We ran HSE on Zr2MoO6 [P-1] and found that its maximum magnetic moment on an individual atom is 1.10 μB and its magnetization is 0.00 T. We ran r²SCAN on a Zn4MnSe5(30-2) slab [Cm, No. 8] and found that its E_surf is 0.44 J/m2. When RbAg2Br3 [Cmcm, No. 63] is calculated with r2SCAN+rVV10, the rigidity modulus is 5 GPa and the Young's modulus is 15 GPa. We ran r2SCAN with independent particles and G0W0's gap, at long wavelengths on Ba2CdS3 [Pnma, No. 62] (gap: G0W0, wavelength: 589, thickness: 500) and found that its long-wavelength refractive index (IPA) is 2.18 and its long-wavelength birefringence in the independent-particle approximation is 0.029.